Computed values

monoclinic SmLaNI2Br (space group C2/m, no. 12) was studied in HSE06 (remark: 4f levels left out), where its calculated band gap equals 2.4 eV. orthorhombic Al7Pd5Y (space group Imm2, no. 44) was studied in r2SCAN, where its mean Bader charge (Y) equals 1.69 e, its mean Bader charge (Pd) equals -1.99 e and its mean Bader charge (Al) equals 1.18 e. triclinic C12H10CuN4O11 (space group P-1, no. 2) was studied in r²SCAN+rVV10, where its mean Bader charge (Cu) equals 1.20 e, its mean Bader charge (C) equals 0.47 e, its mean Bader charge (O) equals -0.86 e, its mean Bader charge (N) equals -0.21 e and its mean Bader charge (H) equals 0.35 e. rhombohedral Mn3RbCs2Cl9 (space group R-3m, no. 166) was studied in r²SCAN+U+rVV10, where its largest spin moment within a sphere equals 4.47 μB.